Calculated properties

When a rearranged form of fluorinated α-Al2O3(1-102), with terminal F and bridging F, after adsorbing 3.3 HF per nm² (1.22 nm² cell) is calculated with r2SCAN+rVV10 (remark: a rebuilt layer, which a real surface needn't reach), the number of broken back bonds in the cell is 17.

When the aqueous conversion of [Hf(C2H3O2)(OH)2(H2O)4]⁺ (dodecahedral, singlet, ligand bound by 2 carboxyl O) to [Hf(C2H3O2)(OH)2(H2O)3]⁺ (octahedral, singlet, ligand bound by 1 carboxyl O) (balanced by liquid water; ligand, in any protonation state: acetate) is calculated with ωB97M-V/SMD//B3LYP-D4 with 12 explicit outer waters and a learned potential's vibrations (remark: not checked against measurements; unsure by about 10 kJ/mol), the standard Gibbs energy change at 25 °C is 7.0 kJ/mol.

When one B atom on free-standing monolayer 1H-WS2 with two S vacancies, one in each face and as close as they can be is calculated with rev-vdW-DF2 on r2SCAN+rVV10 geometries (remark: r2SCAN+rVV10 missed the one such barrier measured; bonds of the sheet break open; only between two bound sites, not for getting free; leaving the opening costs more; partly strain, at r2SCAN+rVV10's lattice constant), the barrier to pass through the sheet from where it lands is 0.80 eV.

We ran TASK on interstitial H near the amorphous SiO2/β-Ga2O3(-201) interface (distance to interface 2 = 5.9 Å, in a-SiO2, CN(O) = 1 at q = +1, CN(Si) = 1 at q = -1) (remark: one site in one model; includes a wider rearrangement of the stack; not converged with the cell's size; its depth differs with its charge; the same calculation in HSE06 missed its lab check) and found that its effective correlation energy U (charge 0) is -3.02 eV.

When an In atom (bonded to 5 O; 2.70 Å from the defect) at an O vacancy (charge 0; the missing O was bonded to 3 In and 1 Ga; nearest metals In at 1.8 Å, In at 2.0 Å, Ga at 2.1 Å, In at 2.7 Å and Ga at 3.7 Å) in amorphous In-Ga oxide (In:Ga = 3:1) is calculated with r2SCAN (remark: not checked against measurements; a learned potential made the glass; it may ionize in a larger cell; with the core hole its sign may differ), the initial-state In 1s binding-energy shift (relative to its element's mean in the defect-free film) is 0.45 eV and the initial-state In 1s binding-energy shift (relative to the same atom without the defect) is 0.21 eV.

We ran harmonic transition-state theory on rev-vdW-DF2 on the conversion of cyclo[CH(CH3)CH2N(CH3)2SiO]* into SiN(CH2CH(CH3)(O))(CH3)2* on nickel(111) (remark: this method missed its lab check on barriers) and found that its log10 of the forward rate constant in s⁻¹ (200 °C) is -1.7, its log10 of the forward rate constant in s⁻¹ (300 °C) is 0.7, its log10 of the forward rate constant in s⁻¹ (400 °C) is 2.4 and its log10 of the backward rate constant in s⁻¹ (300 °C) is 10.2.

We ran r2SCAN on PBEsol geometries on randomly placed Ni atoms on Al sites in cubic AlNi3 (Pm-3m) (starting from ferromagnetic order, with defects on 48% of aluminum positions, or 12.0 out of 100 sites in the crystal) (remark: any ferromagnetism of this host is weak, and may not be real; this functional tends to overestimate metals' moments) and found that its density of states at the Fermi level is 0.95 states/(eV atom).

When the reaction In-O + H2 → In-H + H-O of one molecule with one In-O bond in amorphous In2O3 (at one 2.11 Å bond picked as typical, with the attacked In bonded to 5 O, and the leaving O to 4 In at angles of 99°, 117° and 126° to the bond) is calculated with r2SCAN on r2SCAN+rVV10 geometries (remark: not checked against measurements; a learned potential made the glass; other bonds change too; the search is unsure in glasses with a metal), the energy of the molecule beside the bond before it reacts (relative to the free gas and the empty glass) is 1.49 eV.

We ran ωB97X-D3(BJ) on the transition state of the gas-phase oxidative addition RhCp(CO) + H2S → RhHCp(SH)(CO) (singlet reaction channel) and found that its S-H distance (breaking bond) is 1.39 Å, its S-H Mayer bond order (breaking bond) is 0.83, its Rh-S distance (forming bond) is 2.42 Å, its Rh-S Mayer bond order (forming bond) is 0.55, its Rh-H distance (forming bond) is 2.07 Å and its Rh-H Mayer bond order (forming bond) is 0.13.

We ran ωB97M-V//r2SCAN+rVV10 on the reaction Hf(CO)2* + 4 F* → HfF4(CO)2(g) at the added Hf atom (originally bonded to 6 F) on HfF4(100) with a single HfF4 unit added (1.52 nm^2 surface supercell) (remark: not checked against measurements) and found that its desorption energy of the etch product is 2.46 eV.

When an H atom (neighbours Zn at 1.74 Å (which has 3 O), Zn at 1.80 Å (3 O), Ga at 2.15 Å (3 O); nearest O at 2.55 and 2.60 Å) at an O vacancy holding one H (charge 0; as H on metal; the missing O was bonded to 1 Ga and 2 Zn; nearest metals Ga at 1.6 Å, Zn at 1.9 Å, Zn at 1.9 Å, Zn at 2.9 Å and Ga at 3.2 Å) in Ga-Zn-O in the amorphous phase (Ga:Zn at. ratio 1:5) is calculated with r2SCAN (remark: not checked against measurements; a learned potential made the glass; it may ionize in a larger cell; this form is never the stable one in HSE06), the isotropic ¹H hyperfine coupling is 215 MHz, the principal ¹H hyperfine value (smallest in size) is 210 MHz, the principal ¹H hyperfine value (middle in size) is 212 MHz and the principal ¹H hyperfine value (largest in size) is 224 MHz.

When O2 adsorbate on Ru(0001) with a preadsorbed Me-amd density of 1.9 nm⁻² (1.59 nm² cell, Me-amd: N,N'-dimethylacetamidinate) is calculated with rev-vdW-DF2 (remark: an adsorbed state may be short-lived; only a state on top of the layer, and a chemisorbed one may have been missed), the net Bader charge on the adsorbate is -0.33 e, the work function change on adsorption is 0.74 eV and the highest harmonic wavenumber of the adsorbate is 1296 cm-1.

We ran r2SCAN on H_i-W_Hf in monoclinic HfO2 (P2_1/c) (charge 0, C1 symmetry, atom: the defect's H, with 1 W and 1 Hf as neighbours) and found that its bond angle W-H-Hf is 102 degrees.

We ran PBEsol on a single Mg adatom on bare wurtzite ZnO(10-10) (remark: the same calculation in r2SCAN+rVV10 missed its lab check on metal adatoms; the adatom is metastable, as it's lower once it enters or rearranges the surface) and found that its adsorption energy from the free atom (negative if bound) is -1.976 eV.

When Al(CH2CHCH2)(CH3)2 surface species on a Ni2Al3(10-11) slab with aluminum termination is calculated with optB88-vdW//rev-vdW-DF2 (remark: the same calculation in rev-vdW-DF2 missed its lab check on binding energies), the harmonic free energy of adsorption at 10 Pa (200 °C) is -0.86 eV, the harmonic free energy of adsorption at 10 Pa (300 °C) is -0.56 eV and the harmonic free energy of adsorption at 10 Pa (400 °C) is -0.26 eV.

When an extra Sc atom in methyl-doped organosilicate glass (SiCOH) at one CH3 to three Si (charge +2, Fermi level at the gap centre, ⟨lowest-energy site⟩ averaged over the simulation cells) is calculated with PBEsol on r2SCAN geometries (remark: not checked against measurements; the glass is a bond-switching model), the solution energy (against bulk Sc) is 0.96 eV and the solution energy (against a free Sc atom) is -3.57 eV.